DFT results

r2SCAN meta-GGA predicts that Sc10In3Te3 in #189 has a bulk modulus B_0 of 73 GPa. r2SCANh predicts that Pb16Ti15WO48 in #225 has a net spin moment of 0.00 Bohr magnetons per atom. r2SCAN meta-GGA gives the tetragonal TiIr(101) surface a r2SCAN molecular adsorption energy of H2O of -1.02 eV. r2SCAN meta-GGA gives the (001) surface of Fe3Ni6Zn in P21/m a work function Φ of 4.25 eV. r2SCAN+rVV10 predicts that the (10-1) surface of brannerite-type CdV2O6 in C2/m has a γ_surf of 0.67 J m-2. r2SCAN meta-GGA gives the (100) surface of Mg8PdPt2 in Immm a γ_surf of 1.05 J m-2. r2SCAN, against HSE06's band edges gives Mg on Sc's site in Sc2TiO5 in Cmc21 a donor depth below E_c of 3.69 eV, an energy of the defect's acceptor level (E_VBM = 0) of 1.29 eV and an ionization energy of the deepest defect level, measured from the nearer band edge of 1.29 eV. r2SCAN+rVV10 predicts that Bi3SbTe6 in #160 has a density of 7.25 g/cm³, a formation energy ΔE_cp relative to the most competing phases of 1 meV atom⁻¹ and an energy of cohesion of 2.75 eV atom⁻¹. r2SCAN meta-GGA gives Ba16NiGe16Si15 in #146 an average volume per atom of 26.5 Å^3/atom. the study of a defect (r2SCAN, against HSE06's band edges) gives an interstitial Fe atom (Fe_i) in Gd2S3-type yttrium(III) oxide a defect formation enthalpy at mid-gap E_F under the growth conditions most favourable to the defect of 2.00 eV and an interstitial E_f at E_F = E_g/2 (elemental chemical potential) of 2.00 eV. r2SCAN+rVV10 gives PtSnTe in #29 a ΔH_f of -0.58 eV atom⁻¹. RPBE gives the PdSnSe2(101) surface in #31 (remark: relaxed again to a volume 8% larger than its try's) a DFT-RPBE CO adsorption energy of -0.26 eV, a DFT-RPBE COOH adsorption energy of 0.15 eV and a RPBE adsorption energy difference (CO minus COOH) of -0.41 eV. r2SCAN meta-GGA predicts that the ScHf3Zr2(10-10) surface in #189 has a γ_surf of 1.76 J m-2. r2SCAN meta-GGA predicts that CdIn4As4Se in #31 has a density of 5.53 g/cm³, a formation energy ΔE_cp relative to the most competing phases of 6 meV atom⁻¹ and an energy of cohesion of 2.92 eV atom⁻¹. r2SCAN+rVV10 predicts that the LaNiSb2(100) surface in #129 (non-spin-polarized) has a γ_surf of 1.03 J m-2. r2SCAN meta-GGA gives CaPd2Al3 in #191 a bulk modulus B_0 of 103 GPa.